{"compound": "Mo", "space_group": "Im-3m", "system": "(110) surface, 20.1 Å film", "method": "DFT (PBE)", "surface energy σ [J/m^2]": 2.92, "experimental value": "Mo (bcc, Im-3m): mean surface energy 2.2 J/m²"}
{"compound": "SiGe5N8", "space_group": "Pm", "system": "O substituting for N (site 5 of 8), 1 in 16", "method": "AM05", "calculated widest DOS gap near the Fermi level E_F [eV]": 1.682, "calculated gap between the highest occupied and lowest unoccupied levels [eV]": 0.000}
{"compound": "InAlO₃", "space_group": "R3c, #161", "system": "Zn_Al, substituted fraction x = 1/8", "method": "DFT (LDA)", "total magnetic moment per cell [Bohr magnetons]": 0.999, "largest atomic spin magnetic moment [Bohr magnetons]": 0.105}
{"compound": "TiVSi₄", "space_group": "P2/c, #13", "system": "(001) surface, film 8.1 angstroms in thickness", "method": "DFT (PBE)", "mean density of states in a window of roughly ±0.2 eV centred on E_F [states/eV per atom]": 0.639}
{"compound": "indium nitride", "space_group": "F-43m, #216", "system": "(110) surface, film 5.4 angstroms in thickness", "method": "HSEsol", "calculated minimum direct band gap [eV]": 1.432, "experimental value": "bulk InN (zincblende, F-43m): band gap 0.61 eV (direct)"}
{"compound": "NbWSSe3", "space_group": "P3m1", "system": "As substituting for Se (site 1 of 3), 1 in 12", "method": "PBE+D3(BJ)", "substitution energy [eV]": 1.67}
{"compound": "In₃Al₂P₄As", "space_group": "Cm, #8", "system": "neutral Va_Al (site 1 of 2), 30-atom supercell", "method": "DFT (LDA)", "avg. 1NN radial relaxation around the defect (+ outward, − inward) [Å]": -0.527, "largest displacement magnitude among host-lattice atoms [Å]": 1.984}
{"compound": "ScInO3", "space_group": "R-3", "method": "HSEsol", "calculated E_gap [eV]": 4.79}
{"compound": "MgCd₃Zn₂O₆", "space_group": "P3m1, #156", "system": "neutral Cd_Mg, 48-atom simulation cell, with respect to the elemental phases", "method": "DFT (r2SCAN)", "ΔE_f [eV]": 3.35}
{"compound": "TaMoN₂", "space_group": "P-3m1, #164", "system": "neutral Ta_Mo, 36-atom simulation cell, with respect to the elemental phases", "method": "PET-OMat-S (machine-learned potential)", "ΔE_f [eV]": -1.14}
{"compound": "GeBi₂Te₄", "space_group": "R-3m, #166", "system": "2D form, 2-layer slab", "method": "DFT (LDA)", "calculated minimum direct band gap [eV]": 0.674, "experimental value": "bulk GeBi2Te4 (R-3m): band gap 0.2 eV (0 K)"}
{"compound": "GaAlNAs", "space_group": "Pm", "method": "PET-OMat-S (machine-learned potential)", "Hill-averaged shear modulus G_H [GPa]": 58.95, "polycrystalline Young's modulus (Hill) [GPa]": 147.7, "Poisson's ratio (Voigt–Reuss–Hill average)": 0.253, "calculated Vickers hardness (empirical relation) [GPa]": 8.902}